Simulation summary

crystal  case  method  remark  principal ²⁹Si hyperfine value (smallest in size) [MHz]  principal ²⁹Si hyperfine value (middle in size) [MHz]  principal ²⁹Si hyperfine value (largest in size) [MHz]
Si  arsenic-platinum pair (As<sub>Si</sub>–Pt<sub>Si</sub>), charge -1, spin 1, about C3v symmetry, nucleus: Si with 4 Si at 2.36 Å, 5.93 Å from the atom with the most spin, mean of 6 alike  HSE06  the ground state is unsure; sensitive to the k-mesh; the isotropic part lacks core polarization  -18.0  -18.4  -24.5
4H-SiC  substitutional titanium on the silicon site (Ti<sub>Si</sub>), 4H polytype, charge -1, spin 1/2, on the quasi-cubic site of Si, about C1 symmetry, nucleus: Si with 4 C at 1.83 to 1.90 Å, 3.13 Å from the atom with the most spin  HSE06  not fully relaxed; sensitive to the k-mesh; rough, as it's sensitive to the k-mesh; the isotropic part lacks core polarization  -30.6  -31.1  -34.9